r2SCAN meta-GGA gives PtRu$_{3}$ in #164 a computed band gap of 0.00 eV.

r2SCAN+U predicts that the (112) surface plane of MnLa$_{2}$O$_{4}$ in #138 has a surface energy of 0.78 J/m².

HSE06 hybrid DFT predicts that Cs3CuSi4 in P-4m2 has a formation energy of -0.03 eV per atom.

r2SCAN meta-GGA gives Al (aluminium) in #8 a net magnetic moment of 0.00 μB per atom.

r2SCAN meta-GGA predicts that the (100) surface plane of W$_{24}$N$_{47}$Cl in #5 has a surface energy of 1.64 J/m².

r2SCAN+rVV10 predicts that Bi3Ga5O12 in C2/c has a formation energy of -1.73 eV per atom.

r2SCAN meta-GGA predicts that Al$_{2}$Ga$_{2}$MnRe$_{3}$Si$_{4}$ in #99 has a net magnetic moment of 0.00 μB per atom.

HSE06 hybrid DFT predicts that V$_{3}$LaO$_{9}$ in #11 has a computed band gap of 4.34 eV.

r2SCAN meta-GGA gives Ga$_{2}$PtNa in #166 a bulk modulus of 40 GPa.

r2SCAN meta-GGA gives RbY18Au38 in P4/mmm a volume of 21.6 Å³ per atom.

r2SCAN meta-GGA predicts that Cu$_{2}$Ti$_{2}$Sc$_{2}$C$_{3}$ in #164 has a computed band gap of 0.00 eV.

HSE06 hybrid DFT gives Ba$_{2}$Sr$_{2}$O$_{7}$ in #51 a computed band gap of 4.63 eV.